{"compound": "(001)-oriented beta-zinc diphosphide surface", "space_group": "P21/c", "system": "top layer P, then P and ZnP", "method": "r2SCAN", "surface energy [J/m2]": 0.8}
{"compound": "Ba3Ca2Si2N6", "space_group": "C2/c", "system": "(001) surface, ending in Ba over N", "method": "r2SCAN", "surface energy [J/m2]": 1.1}
{"compound": "LaPd2Al2", "space_group": "P4/nmm", "system": "(100) surface, ending in LaPd2Al2 over LaPd2Al2", "method": "r2SCAN", "surface energy [J/m2]": 1.3}
{"compound": "La5Ge3 (lanthanum germanide)", "space_group": "P63/mcm", "system": "(0001) surface plane, top layer a half-occupied layer of La, then La3Ge3", "method": "r2SCAN", "surface energy [J/m2]": 0.8}
{"compound": "ZrTa2C (zirconium tantalum carbide)", "space_group": "Cmmm", "system": "(110) surface plane, top layer a half-occupied layer of Zr, then Ta", "method": "r2SCAN", "surface energy [J/m2]": 2.7}
{"compound": "(10-14)-oriented Tl2Zr3OF12 surface", "space_group": "R-3m", "system": "top layer a half-occupied layer of F, then a half-occupied layer of F and F", "method": "r2SCAN", "surface energy [J/m2]": 0.4}
{"compound": "La2W3O12", "space_group": "C2/c", "system": "(010) surface, ending in 4 O over 2 O", "method": "r2SCAN", "surface energy [J/m2]": 0.5}
{"compound": "Y5HfN6 (yttrium hafnium nitride)", "space_group": "C2/m", "system": "(010) surface plane, top layer Y2N2, then YHfN2", "method": "r2SCAN", "surface energy [J/m2]": 2.2}
{"compound": "Ta2Se", "space_group": "P4/nmm", "system": "(001) surface, ending in Se over Ta", "method": "r²SCAN+rVV10", "surface energy [J/m2]": 0.3}
{"compound": "Pt4Si (platinum silicide)", "space_group": "P4/nmm", "system": "(100) surface plane, top layer Pt4Si, then Pt4Si", "method": "r2SCAN", "surface energy [J/m2]": 1.8}
{"compound": "(01-1)-oriented C28H28Cu2I2N6S2 surface", "space_group": "P-1", "system": "top layer 2 H (out of C2H2), then 2 C (out of C2H2) and C2H2", "method": "r²SCAN+rVV10", "surface energy [J/m2]": 0.1}
{"compound": "(001)-oriented alpha-Ga4GeO8 surface", "space_group": "C2/m", "system": "top layer O, then Ga", "method": "r2SCAN", "surface energy [J/m2]": 1.4}
{"compound": "(0001)-oriented Ti6O2N surface", "space_group": "P-31m", "system": "top layer a half-occupied layer of O, then 3 Ti", "method": "r2SCAN", "surface energy [J/m2]": 2.1}
{"compound": "Pt2NiGe (platinum nickel germanide)", "space_group": "Fmmm", "system": "(010) surface plane, top layer a half-occupied layer of Pt, then Ni", "method": "r2SCAN", "surface energy [J/m2]": 1.9}
{"compound": "(0001)-oriented AgSn2TeS3 surface", "space_group": "R-3m", "system": "top layer a half-occupied layer of Sn, then Te", "method": "r²SCAN+rVV10", "surface energy [J/m2]": 0.2}
{"compound": "(110)-oriented L12 Pt3Zn surface", "space_group": "Pm-3m", "system": "top layer a half-occupied layer of PtZn, then 2 Pt", "method": "r2SCAN", "surface energy [J/m2]": 1.9}